LAK on r²SCAN geometries run on amorphous Ga-Zn oxide (Ga:Zn = 5:1), Ga atom (neighbours O at 1.79, 1.82, 1.89 and 1.90 Å; nearest metal Ga at 2.89 Å; 4.72 Å from the defect) at an O vacancy (charge +1; the missing O was bonded to 3 Ga; nearest metals Ga at 1.6 Å, Ga at 2.7 Å, Ga at 2.8 Å, Ga at 3.1 Å and Ga at 3.4 Å) (remark: a learned potential made the glass; this form is never the stable one in HSE06) finished: atomic s spin population ρ_s in the PAW sphere = 0.001 electrons, p-orbital spin population in the atom's PAW sphere = 0.001 electrons, local d spin magnetization in the PAW sphere = 0.000 electrons
LAK on r²SCAN geometries run on amorphous InGaZnO4, O atom (neighbours Ga at 1.84 Å (which has 4 O), In at 2.17 Å (6 O), In at 2.21 Å (4 O); 2.61 Å from the defect) at an O vacancy (charge +1; the missing O was bonded to 3 In and 1 Ga; nearest metals In at 2.0 Å, In at 2.1 Å, In at 2.4 Å, Ga at 2.4 Å and Ga at 2.9 Å) (remark: a learned potential made the glass; this form is never the stable one in HSE06) finished: atomic s spin population ρ_s in the PAW sphere = 0.006 electrons, p-orbital spin population in the atom's PAW sphere = 0.052 electrons
DFT-r2SCAN run on amorphous multicomponent oxide with In, Ga and Zn cations in a mole ratio of 1:1:2, O atom (neighbours Zn at 1.88 Å (which has 4 O), Zn at 2.02 Å (3 O), Zn at 2.05 Å (4 O), In at 2.24 Å (5 O); 2.55 Å from the defect) at interstitial H (charge 0; as H on metal; nearest metals Zn at 1.6 Å, Zn at 2.1 Å, Zn at 2.8 Å, Zn at 3.2 Å and In at 3.3 Å) (remark: a learned potential made the glass; the structure isn't a minimum in HSE06; this form is never the stable one in HSE06) finished: atomic s spin population ρ_s in the PAW sphere = 0.005 electrons, p-orbital spin population in the atom's PAW sphere = 0.125 electrons
LAK on r²SCAN geometries run on amorphous GaZnO_x (Ga/Zn = 1/5), Zn atom (neighbours O at 1.96, 1.99, 2.00 and 2.01 Å; nearest metal Zn at 2.80 Å; 3.87 Å from the defect) at an O vacancy (charge +1; the missing O was bonded to 4 Zn; nearest metals Zn at 1.5 Å, Zn at 2.0 Å, Zn at 2.0 Å, Zn at 2.9 Å and Zn at 3.5 Å) (remark: a learned potential made the glass; this form is never the stable one in HSE06) finished: atomic s spin population ρ_s in the PAW sphere = 0.001 electrons, p-orbital spin population in the atom's PAW sphere = 0.000 electrons, local d spin magnetization in the PAW sphere = 0.002 electrons